Computed values

optB86b-vdW gives Y2Ni3PCl (R3m) a calculated energy band gap of 0.00 eV.
PBEsol predicts that ordered Si0.5Ge0.25Sn0.25 (Pmm2) (+1% uniaxial strain along [001]) has a calculated energy band gap of 0.00 eV.
GFN1-xTB (tight binding) predicts that SiC (P63mc) (-0.5% biaxial strain in the (0001) plane) has a calculated energy band gap of 2.27 eV. In experiments on unstrained SiC (phase not stated), the band gap is 3.26 eV.
HSEsol predicts that ordered Ge0.75Si0.25 (P-6m2) (+1.5% uniaxial strain along [0001]) has a calculated energy band gap of 0.69 eV.
vdW-DF-cx predicts that CdSn3O4 (P4mm) has a calculated energy band gap of 0.62 eV.
PBE0@PBE predicts that GeSi2N4 (P21/m) (+4.5% shear strain between [010] and [100]) has a calculated energy band gap of 5.69 eV.
PBEsol predicts that ZrGeSb (P4/nmm) (+3% shear strain between [100] and [001]) has a calculated energy band gap of 0.00 eV.
r2SCAN predicts that ErNi4Au (F-43m) has a calculated energy band gap of 0.00 eV.